With DFT-PBEsol, we obtain for a (101) slab of TaW4Mo5 [P4/mmm] (9.3 Å thick film) (remark: doubtful) a DOS near E_F (about ±0.2 eV) of 0.788 states/eV per atom.
With DFT-PBEsol, we obtain for Cu2ZnAlTe4 [I-42m] a DOS near E_F (about ±0.4 eV) of 0.441 states/eV per atom.
Calculations on a (010) slab of Zr3Ru2Si4 [C2/m] (8.0 Å thick film) with mBEEF yield an electron work function of 4.4 eV.
Calculations on a neutral V_Pb center in CuPbF6 [P-1] (32-atom supercell) with DFT-PBEsol (remark: doubtful: a missing or small moment may come from starting with too little spin, or none) yield a total magnetic moment per cell of 4 μ_B and a largest atomic spin magnetic moment of 0.968 μ_B.
With DFT-PBEsol, we obtain for the (11-20) surface of BaAgZn2 [R3m] (6.7 Å film) a surface formation energy of 0.7 J/m².
With PET-MAD-S 1.6 (machine-learned potential), we obtain for Au4Li2Pd [Immm] a G_H of 25.67 GPa, a polycrystalline Young's modulus (Hill) of 70.85 GPa, a maximum zone-centre phonon frequency ω_max of the modelled cell of 331.2 cm⁻¹, a formation energy referenced to the Immm phases of Au4Li3 and Au4Pd3 of -17.81 meV per atom, a Poisson's ratio (Voigt–Reuss–Hill average) of 0.380 and an aggregate compressional wave velocity V_P of 3.141 km/s.
Calculations on a sheet of TiSn2S6 with DFT-HSE06 yield a computed largest eigenvalue gap in the neighborhood of the Fermi level of 1.442 eV and a computed ε(lowest unoccupied) − ε(highest occupied) of 1.442 eV.
With DFT-r2SCAN, we obtain for MgIn2 [C2/c] a mean atomic volume of 24 Å^3/atom.
Calculations on BaSrY2O5 [Cm] with DFT-r2SCAN yield a mean atomic volume of 17 Å^3/atom.
With MVS, we obtain for a neutral V_Co center (next to 4 Al and 4 Ti) in Ti2Co3Al [P4/mmm] (24-atom supercell) a DOS near E_F (about ±0.4 eV) of 0.571 states/eV per atom, a spin polarization around the Fermi energy of 36.49 %, a total magnetic moment per cell of 7.03 μ_B and a largest atomic spin magnetic moment of 1.367 μ_B.
Calculations on a neutral Li interstitial in Ba2Zr3O8 [C2/m] (26-atom cell, from the pure elements) with MS-B86bl (remark: doubtful: it includes the strain energy of another functional's geometry) yield an E_form of 1.3 eV.
Calculations on a neutral Mo_W center in ordered W0.5Mo0.5Si [P4mm] (relative to the pure elements, supercell of 32 atoms) with DFT-r2SCAN yield an E_form of -0.3 eV.